Computed values

CuMgVO4 (010) in Cmcm, orthorhombic, sites: 1
functional: RPA, on RPBE's structures
CO adsorption energy E_ads calculated within the random-phase approximation (RPA): -0.29 eV

NbGaGe (100) in Fdd2, orthorhombic, sites: 2
functional: RPA, on RPBE's structures
CO adsorption energy E_ads calculated within the random-phase approximation (RPA): -1.13 eV

NiZn3 (111) in Pm-3m, cubic, sites: 2
functional: RPA, on RPBE's structures
remark: relaxed again to a volume 8% larger than its try's
CO adsorption energy E_ads calculated within the random-phase approximation (RPA): -1.02 eV

VZn2Al (111) in P4/mmm, tetragonal, sites: 2
functional: RPA, on RPBE's structures
CO adsorption energy E_ads calculated within the random-phase approximation (RPA): -1.67 eV

Ca4NiAu7 in P1, (001) surface, sites: 2
functional: RPA, on RPBE's structures
CO adsorption energy E_ads calculated within the random-phase approximation (RPA): -0.22 eV

Ni2Pd4Cu3In3 (001) in P-1, triclinic, sites: 2
functional: RPA, on RPBE's structures
CO adsorption energy E_ads calculated within the random-phase approximation (RPA): -1.34 eV

ZrMo2C2 (0001) in R-3m, rhombohedral, sites: 2
functional: RPA, on RPBE's structures
CO adsorption energy E_ads calculated within the random-phase approximation (RPA): -1.72 eV

Mg4NbRh4Ga (010) in Cmmm, orthorhombic, sites: 2
functional: RPA, on RPBE's structures
CO adsorption energy E_ads calculated within the random-phase approximation (RPA): -0.27 eV